Relaxed structures from a DFT study of Ni on Si's site at the Si core of the Lomer edge dislocation in SiC (F-43m)

They can include metastable forms and reference structures, such as a clean host or a free molecule. Learned potentials proposed many of the starting structures, and made any amorphous part.

The defect in the dipole's cell (C280NiSi279, charge -2, net moment 2 μB), relaxed in r2SCAN:
560
Lattice="15.3561 -15.482 -1.5404 15.3562 15.482 1.5401 0 0 12.3218" pbc="T T T"
Si 15.313 -13.823 -0.002
C 13.912 -12.654 0
C 16.96 -12.729 0
Si 18.827 -9.453 -0.004
Si 15.748 -9.399 -0.001
Si 12.738 -9.319 0
Si 9.73 -9.205 0
C 20.437 -8.365 -0.002
C 14.275 -8.263 0.001
C 17.312 -8.304 0.002
C 8.189 -8.194 0
C 11.271 -8.206 0
Si 6.648 -5.153 0
Si 9.723 -5.154 -0.001
Si 12.729 -5.064 -0.001
Si 15.728 -4.987 0
Si 18.82 -4.955 0
Si 21.967 -4.889 -0.001
Si 25.124 -4.885 0
C 8.188 -4.174 -0.001
C 5.174 -4.06 0
C 11.193 -4.05 -0.001
C 14.162 -3.902 0
C 17.215 -3.861 0
C 20.339 -3.794 0
C 26.748 -3.792 0.001
C 23.544 -3.696 0
Si 6.996 -1.012 -0.006
Si 9.31 -1.006 -0.005
Si 4.174 -0.671 0.008
Si 12.184 -0.661 -0.001
Si 1.126 -0.58 -0.001
Si 15.245 -0.579 0
Si 18.354 -0.516 0
Si 28.733 -0.515 0
Si 21.55 -0.367 0
Si 25.538 -0.366 0
C 5.796 0.314 0.057
C 15.062 -14.909 1.541
Si 14.075 -11.566 1.54
Si 17.124 -11.638 1.538
C 18.757 -10.564 1.541
C 15.663 -10.491 1.541
C 12.677 -10.375 1.541
Si 8.188 -7.178 1.54
Si 11.272 -7.183 1.54
Si 14.285 -7.193 1.54
Si 17.324 -7.196 1.54
Si 20.438 -7.219 1.538
Si 23.545 -7.22 1.539
C 6.642 -6.174 1.54
C 9.736 -6.174 1.54
C 12.776 -6.114 1.54
C 15.786 -6.08 1.541
C 18.869 -6.08 1.54
C 21.989 -6.042 1.54
Si 8.184 -3.167 1.539
Si 5.244 -3.013 1.541
Si 11.115 -3.002 1.537
Si 14.034 -2.815 1.54
Si 17.094 -2.759 1.54
Si 20.255 -2.671 1.54
Si 26.833 -2.668 1.541
Si 23.545 -2.542 1.54
C 6.769 -2.06 1.543
C 9.596 -2.035 1.534
C 3.906 -1.777 1.548
C 12.444 -1.752 1.539
C 15.465 -1.669 1.54
C 18.559 -1.613 1.541
C 28.524 -1.613 1.541
C 21.77 -1.482 1.541
C 25.315 -1.482 1.541
Si 6.172 1.389 1.504
Si 10.134 1.445 1.534
Si 3.04 1.587 1.531
Si 13.326 1.601 1.538
Si 16.418 1.662 1.54
Si 19.439 1.757 1.54
Si 27.649 1.757 1.54
Si 22.256 2.084 1.54
Si 24.833 2.084 1.54
C 8.236 2.405 1.534
C 4.757 2.649 1.542
C 11.608 2.658 1.54
C 14.769 2.757 1.541
C 17.819 2.829 1.541
C 20.703 3.047 1.541
C 26.385 3.047 1.54
C 23.544 3.321 1.541
Si 6.63 5.914 1.527
Si 9.77 5.948 1.54
Si 12.911 6.043 1.541
Si 15.988 6.087 1.541
Si 18.997 6.165 1.541
Si 22.004 6.277 1.541
C 8.193 7.104 1.54
C 11.312 7.139 1.546
C 14.425 7.18 1.542
C 17.458 7.218 1.541
C 20.463 7.276 1.541
Si 18.995 10.415 1.541
Si 12.915 10.535 1.541
Si 16.001 10.495 1.541
C 14.515 11.622 1.541
C 17.561 11.572 1.541
Si 15.315 -13.823 3.081
C 13.914 -12.654 3.081
C 16.965 -12.729 3.081
Si 18.827 -9.452 3.081
Si 15.748 -9.399 3.081
Si 12.738 -9.319 3.081
Si 9.73 -9.205 3.081
C 20.434 -8.363 3.081
C 14.276 -8.263 3.081
C 17.313 -8.306 3.081
C 8.189 -8.194 3.081
C 11.271 -8.206 3.08
Si 6.65 -5.156 3.081
Si 9.726 -5.156 3.081
Si 12.731 -5.065 3.08
Si 15.728 -4.987 3.081
Si 18.821 -4.955 3.081
Si 21.967 -4.889 3.081
Si 25.123 -4.885 3.081
C 8.191 -4.176 3.081
C 5.176 -4.063 3.082
C 11.195 -4.051 3.079
C 14.163 -3.902 3.08
C 17.215 -3.861 3.081
C 20.34 -3.794 3.081
C 26.748 -3.792 3.081
C 23.543 -3.696 3.081
Si 7.025 -1.04 3.076
Si 9.328 -1.029 3.078
Si 4.17 -0.687 3.078
Si 12.19 -0.67 3.08
Si 1.125 -0.586 3.079
Si 15.246 -0.58 3.08
Si 18.353 -0.517 3.081
Si 28.734 -0.517 3.08
Si 21.55 -0.367 3.081
Si 25.538 -0.366 3.081
C 5.881 0.37 3.091
C 10.48 0.381 3.08
C 2.79 0.508 3.081
C 13.578 0.517 3.08
C 16.666 0.576 3.081
C 19.762 0.672 3.081
C 27.324 0.671 3.081
C 22.725 1.067 3.081
C 24.363 1.067 3.081
Si 8.198 3.56 3.07
Si 4.904 3.746 3.073
Si 11.472 3.761 3.079
Si 14.61 3.851 3.08
Si 17.659 3.918 3.081
Si 20.611 4.1 3.081
Si 26.48 4.1 3.08
Si 23.545 4.288 3.081
C 6.6 4.768 3.077
C 9.79 4.786 3.082
C 12.978 4.923 3.081
C 16.071 4.992 3.081
C 19.057 5.108 3.081
C 22.015 5.269 3.081
C 25.075 5.269 3.081
Si 11.303 8.279 3.082
Si 14.41 8.291 3.081
Si 17.446 8.288 3.081
Si 20.461 8.3 3.081
C 9.744 9.444 3.081
C 12.868 9.41 3.083
C 15.944 9.399 3.081
C 18.954 9.363 3.081
Si 14.637 12.725 3.081
Si 17.686 12.657 3.084
C 16.258 13.807 3.081
C 15.062 -14.909 4.621
Si 14.075 -11.566 4.622
Si 17.124 -11.638 4.624
C 18.757 -10.564 4.62
C 15.663 -10.49 4.621
C 12.677 -10.374 4.621
Si 8.189 -7.179 4.621
Si 11.273 -7.184 4.621
Si 14.286 -7.193 4.621
Si 17.324 -7.196 4.621
Si 20.438 -7.219 4.624
Si 23.545 -7.22 4.623
C 6.643 -6.176 4.621
C 9.737 -6.175 4.621
C 12.777 -6.114 4.621
C 15.787 -6.08 4.62
C 18.869 -6.08 4.621
C 21.989 -6.042 4.621
Si 8.186 -3.169 4.621
Si 5.248 -3.017 4.621
Si 11.119 -3.007 4.621
Si 14.036 -2.817 4.621
Si 17.094 -2.76 4.621
Si 20.256 -2.671 4.621
Si 26.833 -2.668 4.621
Si 23.545 -2.542 4.621
C 6.768 -2.051 4.621
C 9.6 -2.041 4.621
C 3.921 -1.767 4.621
C 12.445 -1.753 4.621
C 15.465 -1.669 4.621
C 18.559 -1.613 4.621
C 28.526 -1.613 4.621
C 21.771 -1.482 4.621
C 25.316 -1.482 4.621
Si 6.221 1.421 4.621
Si 10.137 1.437 4.621
Si 3.046 1.59 4.621
Si 13.325 1.6 4.621
Si 16.417 1.662 4.621
Si 19.439 1.758 4.621
Si 27.65 1.757 4.621
Si 22.256 2.084 4.621
Si 24.834 2.084 4.621
C 8.202 2.405 4.621
C 4.773 2.651 4.621
C 11.601 2.656 4.621
C 14.766 2.757 4.621
C 17.817 2.829 4.621
C 20.702 3.047 4.621
C 26.386 3.047 4.621
C 23.544 3.321 4.621
Si 6.626 5.925 4.621
Si 9.759 5.939 4.621
Si 12.907 6.039 4.621
Si 15.986 6.085 4.621
Si 18.996 6.164 4.621
Si 22.004 6.277 4.621
C 8.19 7.104 4.621
C 11.305 7.131 4.621
C 14.421 7.178 4.621
C 17.457 7.217 4.621
C 20.463 7.275 4.621
Si 18.995 10.411 4.622
Si 12.915 10.535 4.621
Si 15.999 10.492 4.622
C 14.515 11.622 4.621
C 17.559 11.568 4.624
Si 15.313 -13.823 6.164
C 13.912 -12.654 6.161
C 16.96 -12.729 6.161
Si 18.827 -9.453 6.165
Si 15.748 -9.399 6.163
Si 12.738 -9.319 6.162
Si 9.73 -9.205 6.162
C 20.437 -8.365 6.163
C 14.275 -8.263 6.161
C 17.312 -8.304 6.159
C 8.189 -8.193 6.162
C 11.271 -8.206 6.162
Si 6.65 -5.156 6.162
Si 9.726 -5.156 6.161
Si 12.731 -5.065 6.162
Si 15.729 -4.988 6.162
Si 18.821 -4.955 6.162
Si 21.967 -4.889 6.162
Si 25.123 -4.885 6.161
C 8.191 -4.176 6.161
C 5.176 -4.063 6.16
C 11.195 -4.051 6.163
C 14.163 -3.903 6.162
C 17.215 -3.861 6.161
C 20.34 -3.794 6.161
C 26.748 -3.792 6.161
C 23.544 -3.696 6.161
Si 7.025 -1.04 6.166
Si 9.328 -1.029 6.164
Si 4.17 -0.687 6.164
Si 12.19 -0.67 6.162
Si 1.126 -0.586 6.163
Si 15.246 -0.58 6.162
Si 18.353 -0.516 6.161
Si 28.734 -0.517 6.162
Si 21.55 -0.367 6.161
Si 25.539 -0.366 6.161
C 5.881 0.37 6.151
C 10.48 0.381 6.162
C 2.789 0.508 6.162
C 13.578 0.517 6.162
C 16.666 0.576 6.161
C 19.762 0.672 6.161
C 27.325 0.671 6.161
C 22.725 1.067 6.161
C 24.363 1.067 6.161
Si 8.198 3.56 6.173
Si 4.904 3.746 6.169
Si 11.472 3.761 6.163
Si 14.61 3.851 6.162
Si 17.66 3.918 6.161
Si 20.611 4.1 6.161
Si 26.48 4.1 6.161
Si 23.545 4.288 6.161
C 6.6 4.768 6.165
C 9.79 4.786 6.161
C 12.978 4.923 6.161
C 16.071 4.993 6.161
C 19.057 5.108 6.161
C 22.015 5.269 6.161
C 25.075 5.27 6.161
Si 11.303 8.279 6.16
Si 14.409 8.289 6.161
Si 17.445 8.287 6.161
Si 20.461 8.299 6.161
C 9.744 9.443 6.161
C 12.868 9.41 6.16
C 15.942 9.396 6.161
C 18.953 9.361 6.161
Si 14.637 12.724 6.161
Si 17.688 12.656 6.161
C 16.262 13.808 6.161
C 15.054 -14.911 7.702
Si 14.073 -11.566 7.703
Si 17.123 -11.64 7.708
C 18.755 -10.561 7.695
C 15.66 -10.491 7.701
C 12.676 -10.374 7.701
Si 8.188 -7.178 7.702
Si 11.272 -7.183 7.702
Si 14.285 -7.194 7.702
Si 17.324 -7.198 7.702
Si 20.438 -7.22 7.704
C 6.642 -6.174 7.702
C 9.736 -6.174 7.702
C 12.776 -6.114 7.702
C 15.787 -6.081 7.702
C 18.868 -6.08 7.702
C 21.99 -6.042 7.702
Si 8.184 -3.167 7.704
Si 5.244 -3.013 7.702
Si 11.115 -3.002 7.705
Si 14.034 -2.815 7.702
Si 17.094 -2.759 7.702
Si 20.255 -2.671 7.702
Si 26.833 -2.668 7.701
Si 23.545 -2.542 7.702
C 6.769 -2.06 7.699
C 9.596 -2.035 7.708
C 3.906 -1.777 7.695
C 12.444 -1.752 7.703
C 15.464 -1.669 7.702
C 18.559 -1.613 7.701
C 28.524 -1.614 7.701
C 21.771 -1.482 7.701
C 25.315 -1.482 7.701
Si 6.172 1.389 7.739
Si 10.134 1.445 7.708
Si 3.04 1.587 7.711
Si 13.326 1.601 7.704
Si 16.418 1.662 7.702
Si 19.44 1.758 7.702
Si 27.649 1.757 7.702
Si 22.256 2.084 7.701
Si 24.833 2.084 7.702
C 8.236 2.405 7.709
C 4.757 2.648 7.7
C 11.608 2.658 7.702
C 14.769 2.757 7.702
C 17.819 2.829 7.702
C 20.703 3.047 7.701
C 26.385 3.047 7.701
C 23.544 3.321 7.701
Si 6.63 5.914 7.716
Si 9.77 5.947 7.702
Si 12.911 6.042 7.701
Si 15.988 6.086 7.702
Si 18.997 6.165 7.702
Si 22.005 6.277 7.702
C 8.193 7.104 7.702
C 11.312 7.139 7.696
C 14.424 7.179 7.701
C 17.458 7.217 7.701
C 20.464 7.275 7.702
Si 18.995 10.411 7.701
Si 12.915 10.534 7.701
Si 15.999 10.491 7.7
C 14.515 11.621 7.701
C 17.559 11.567 7.699
Si 15.31 -13.82 9.242
C 13.905 -12.655 9.242
C 16.941 -12.738 9.242
Si 18.828 -9.459 9.242
Si 15.748 -9.4 9.242
Si 12.738 -9.319 9.242
Si 9.73 -9.205 9.242
C 20.437 -8.365 9.242
C 14.275 -8.263 9.242
C 17.313 -8.306 9.242
C 8.189 -8.193 9.242
C 11.271 -8.206 9.242
Si 6.648 -5.153 9.243
Si 9.723 -5.154 9.243
Si 12.73 -5.064 9.243
Si 15.728 -4.987 9.242
Si 18.82 -4.955 9.242
Si 21.967 -4.889 9.242
Si 25.124 -4.885 9.242
C 8.188 -4.175 9.244
C 5.175 -4.06 9.242
C 11.193 -4.05 9.244
C 14.162 -3.902 9.242
C 17.215 -3.861 9.242
C 20.339 -3.794 9.242
C 26.748 -3.792 9.242
C 23.544 -3.696 9.242
Si 6.996 -1.012 9.248
Si 9.31 -1.006 9.248
Si 4.174 -0.671 9.234
Si 12.184 -0.661 9.243
Si 1.126 -0.58 9.244
Si 15.245 -0.579 9.242
Si 18.354 -0.516 9.242
Si 28.733 -0.515 9.242
Si 21.55 -0.367 9.242
Si 25.538 -0.366 9.242
C 5.796 0.314 9.185
C 10.487 0.388 9.246
C 2.77 0.503 9.243
C 13.582 0.517 9.242
C 16.668 0.575 9.242
C 19.762 0.671 9.242
C 27.321 0.671 9.242
C 22.725 1.067 9.242
C 24.362 1.067 9.242
Si 11.486 3.767 9.245
Si 14.617 3.852 9.243
Si 17.663 3.918 9.242
Si 20.612 4.101 9.242
Si 26.479 4.1 9.242
Si 23.545 4.288 9.242
C 9.817 4.811 9.23
C 12.991 4.928 9.24
C 16.076 4.994 9.242
C 19.059 5.108 9.242
C 22.016 5.27 9.242
C 25.074 5.27 9.242
Si 8.192 8.261 9.243
Si 11.305 8.279 9.241
Si 14.411 8.291 9.241
Si 17.447 8.288 9.242
Si 20.461 8.3 9.242
C 9.746 9.444 9.241
C 12.87 9.41 9.241
C 15.945 9.399 9.241
C 18.954 9.363 9.242
Si 14.637 12.724 9.242
Si 17.686 12.656 9.238
C 16.258 13.807 9.242
Si 8.251 3.547 9.27
Si 4.899 3.711 9.276
C 6.614 4.752 9.252
C 15.054 -14.911 10.782
Si 14.073 -11.566 10.781
Si 17.123 -11.64 10.775
C 18.755 -10.561 10.788
C 15.66 -10.491 10.782
C 12.676 -10.374 10.782
Si 8.188 -7.178 10.782
Si 11.272 -7.183 10.782
Si 14.285 -7.194 10.782
Si 17.324 -7.198 10.782
Si 20.438 -7.22 10.78
C 6.642 -6.174 10.782
C 9.736 -6.174 10.782
C 12.776 -6.114 10.782
C 15.786 -6.081 10.782
C 18.868 -6.08 10.782
C 21.99 -6.042 10.782
Si 8.179 -3.16 10.782
Si 5.241 -3.005 10.782
Si 11.111 -2.998 10.782
Si 14.032 -2.813 10.782
Si 17.093 -2.759 10.782
Si 20.255 -2.671 10.782
Si 26.834 -2.668 10.782
Si 23.545 -2.542 10.782
C 6.764 -2.05 10.782
C 9.591 -2.031 10.782
C 3.911 -1.764 10.782
C 12.442 -1.75 10.782
C 15.464 -1.669 10.782
C 18.559 -1.613 10.782
C 28.524 -1.613 10.782
C 21.77 -1.482 10.782
C 25.315 -1.482 10.782
Ni 6.346 1.464 10.782
Si 10.148 1.492 10.782
Si 3.061 1.606 10.782
Si 13.337 1.609 10.782
Si 16.423 1.664 10.782
Si 19.441 1.758 10.782
Si 27.647 1.758 10.782
Si 22.256 2.084 10.782
Si 24.832 2.084 10.782
C 8.448 2.459 10.782
C 4.671 2.652 10.782
C 11.652 2.659 10.782
C 14.783 2.758 10.782
C 17.824 2.829 10.782
C 20.704 3.047 10.782
C 26.383 3.048 10.782
C 23.544 3.321 10.782
Si 6.632 5.912 10.782
Si 9.773 5.945 10.782
Si 12.914 6.043 10.782
Si 15.99 6.087 10.782
Si 18.998 6.165 10.782
Si 22.005 6.277 10.782
C 8.196 7.104 10.782
C 11.315 7.138 10.782
C 14.427 7.181 10.782
C 17.46 7.218 10.782
C 20.464 7.276 10.782
Si 18.995 10.415 10.782
Si 12.915 10.535 10.782
Si 16.001 10.495 10.782
C 14.515 11.621 10.782
C 17.561 11.572 10.782
C 10.487 0.388 12.318
C 2.77 0.503 12.321
C 13.582 0.517 12.321
C 16.668 0.575 12.322
C 19.762 0.671 12.322
C 27.321 0.67 12.322
C 22.725 1.067 12.322
C 24.362 1.067 12.322
Si 8.251 3.548 12.294
Si 4.899 3.711 12.288
Si 11.487 3.767 12.319
Si 14.617 3.852 12.321
Si 17.663 3.918 12.322
Si 20.612 4.101 12.322
Si 26.479 4.1 12.322
Si 23.545 4.288 12.322
C 6.614 4.752 12.312
C 9.817 4.811 12.334
C 12.991 4.928 12.324
C 16.077 4.994 12.323
C 19.059 5.108 12.322
C 22.016 5.27 12.322
C 25.074 5.27 12.322
Si 8.192 8.262 12.321
Si 11.305 8.279 12.323
Si 14.411 8.291 12.323
Si 17.447 8.289 12.322
Si 20.461 8.3 12.322
C 9.746 9.444 12.323
C 12.87 9.41 12.323
C 15.945 9.399 12.323
C 18.954 9.363 12.322
Si 14.638 12.726 12.322
Si 17.691 12.665 12.322
C 16.257 13.808 12.322
